Simulation summary

Crystal & Theory & Remark & Result \\
\hline
the gas-phase protolysis W(CH3)5(NH2) + NH3 → W(CH3)4(NH2)2 + CH4 & ωB97M-V//ωB97X-D3(BJ) & this method missed its lab check on activation energies & H(TS) − H(separated reactants) at 298 K on the singlet (S = 0) surface 55.0 kJ mol⁻¹ \\
gas-phase protolysis ScCp2Cl + N2H4 → Sc(NH2NH)CpCl + CpH & ωB97M-V//ωB97X-D3(BJ) & this method missed its lab check on activation energies; the saddle lies below the separated products & H(TS) − H(separated reactants) at 298 K on the singlet (S = 0) surface 49.7 kJ mol⁻¹ \\
homogeneous gas reaction in which RhCl3 and GeH4 swap ligands to yield RhHCl2 and GeH3Cl & ωB97M-V//ωB97X-D3(BJ) & not checked against measurements; a ground state's spin is unsure & activation enthalpy at 298 K relative to the separated reactants on the triplet surface -42.1 kJ mol⁻¹ \\
gas-phase conversion of RhCl3 to Rh(PH2)Cl2 via protonolysis by PH3 with release of HCl & CCSD(T)//ωB97X-D3(BJ) & the same calculation in ωB97M-V missed its lab check on activation energies; a ground state's spin is unsure; its basis overbinds saddles with such heavy atoms, so the barrier is probably too low & activation enthalpy at 298 K relative to the separated reactants on the triplet surface -58.9 kJ mol⁻¹ \\